Simulation summary

At the HSEsol level, Ba3Bi2Si3O12 in P21/m shows a magnetic moment of 0.00 Bohr magnetons per atom.
According to r²SCAN, KGd2CuS4 in Cmcm has a magnetic moment of 0.00 Bohr magnetons per atom.
At the r²SCAN level, AgVF6 in R-3 shows a magnetic moment of 0.00 Bohr magnetons per atom.
According to GGA-PBEsol, TiV2S4 in C2/m (remark: the magnetic order is undecided) has a magnetic moment of 0.12 Bohr magnetons per atom.
According to r²SCAN, NiB in Cmcm has a magnetic moment of 0.00 Bohr magnetons per atom.
According to GGA-PBEsol, delafossite YCuO2 in R-3m has a magnetic moment of 0.00 Bohr magnetons per atom.
At the r²SCAN level, La3Y4Th4 in I4/mmm shows a magnetic moment of 0.00 Bohr magnetons per atom.
At the r²SCAN level, KEu2Mg4Ge4 in Immm shows a magnetic moment of 0.00 Bohr magnetons per atom.
According to r2SCAN+rVV10, NbIBr3 in Cm has a magnetic moment of 0.00 Bohr magnetons per atom.
At the r²SCAN level, Rb2Li3AlO4 in Ibam shows a magnetic moment of 0.00 Bohr magnetons per atom.
According to r2SCAN+U, PdSO4 in C2/c has a magnetic moment of 0.00 Bohr magnetons per atom.
At the r²SCAN level, Ba2Mn3As4 in Imm2 shows a magnetic moment of 0.00 Bohr magnetons per atom.
At the r2SCAN+rVV10 level, CsCrICl2 in Pnma shows a magnetic moment of 0.00 Bohr magnetons per atom.
According to HSE, ZnBe2N2 in I4/mmm has a magnetic moment of 0.00 Bohr magnetons per atom.
At the GGA-PBE level, CeRh2In in Fm-3m shows a magnetic moment of 0.10 Bohr magnetons per atom.
According to GGA-PBE, SrRhSi in P4/nmm has a magnetic moment of 0.00 Bohr magnetons per atom.
At the r²SCAN level, MgAl3SiAs5 in C2221 shows a magnetic moment of 0.00 Bohr magnetons per atom.
According to r²SCAN, YHf4C5 in I4/m has a magnetic moment of 0.00 Bohr magnetons per atom.
According to r²SCAN, Mn2FeNbO6 in R3 has a magnetic moment of 0.00 Bohr magnetons per atom.
According to r²SCAN, NaCu2S2 in I4/mmm has a magnetic moment of 0.00 Bohr magnetons per atom.
At the r2SCAN+U level, CrVMo2O6 in R-3 shows a magnetic moment of 0.00 Bohr magnetons per atom.
According to r2SCAN+D4, Lu2Ag2OSe3 in P21 has a magnetic moment of 0.00 Bohr magnetons per atom.
According to r2SCAN+rVV10, Tl3VO6 in Cm has a magnetic moment of 0.00 Bohr magnetons per atom.
At the HSE level, Sr2PN3 in Cmce shows a magnetic moment of 0.00 Bohr magnetons per atom.
According to r2SCAN+U, BaNiO2 in I-42d has a magnetic moment of 0.00 Bohr magnetons per atom.
At the r²SCAN level, RuReO4 in I41md shows a magnetic moment of 0.00 Bohr magnetons per atom.
At the r2SCAN+U level, Mg5Ni2O8 in Immm shows a magnetic moment of 0.00 Bohr magnetons per atom.
At the r²SCAN level, Sn4P3 in R-3m shows a magnetic moment of 0.00 Bohr magnetons per atom.
According to GGA-PBE, NdMg3 in R-3m (remark: 4f moments left out) has a magnetic moment of 0.00 Bohr magnetons per atom.
According to r²SCAN, Cs2TlGaF6 in Fm-3m has a magnetic moment of 0.00 Bohr magnetons per atom.
At the r²SCAN level, Si(CN2)2 in Pn-3m shows a magnetic moment of 0.00 Bohr magnetons per atom.
At the r²SCAN level, Sr3Pt17Au5 in R-3m shows a magnetic moment of 0.00 Bohr magnetons per atom.